Simulation summary

At the ωB97M-V//r²SCAN+rVV10 level, the reaction O-H* + VOCl3 → O-VOCl2* + HCl (first ligand exchange) on α-cristobalite SiO2(101) with single silanols (one OH per surface Si) at 4.9 per nm² (periodic surface cell, 1.63 nm²) (remark: not checked against measurements) shows an adsorption energy before reaction (negative if bound) of -0.48 eV, a reaction energy (from the separated reactants to the separated products) of -0.10 eV, a reaction energy (from the separated reactants to the separated products, at the best site found) of -0.25 eV, a reaction energy (from the separated reactants to the adsorbed products, before desorption) of -0.52 eV and a desorption energy of the gaseous product of 0.42 eV.
According to hybrid DFT (HSE06), Ag on Hf's site in monoclinic HfO2 in P21/c (net spin 1 μB at charge 0 and 0 μB at charge -1) (remark: one charge is never the lowest (negative U)) has a mass-weighted displacement ΔQ between the charge states (0/-1) of 3.39 amu^½ Å and a largest displacement of an atom between the charge states (0/-1) of 0.20 Å.
At the LAK on r²SCAN geometries level, a Zn atom (bonded to 5 O; 3.13 Å from the defect) at interstitial H (charge +1; as a hydroxyl; nearest metals Ga at 2.5 Å, In at 2.5 Å, In at 2.6 Å, Ga at 2.7 Å and In at 2.8 Å) in amorphous In-Ga-Zn oxide (In:Ga:Zn = 4:2:3) (remark: such values missed their lab check; a learned potential made the glass) shows a quadrupole coupling C_Q of ⁶⁷Zn of -18.6 MHz.
At the rev-vdW-DF2 on r²SCAN+rVV10 geometries level, the reaction Zn-O + H2O → Zn-OH + H-O of one molecule with one Zn-O bond in amorphous InGaZnO4 (lowest found in a search over such bonds) (remark: barely checked against measurements; a learned potential made the glass; probably about 0.2 eV too low, to judge by coupled cluster on molecules; the search is unsure in glasses with a metal; the molecule may have easier ways to react; the attacked bond doesn't fully break) shows a transition-state energy (relative to the free gas and the empty glass) of 0.16 eV.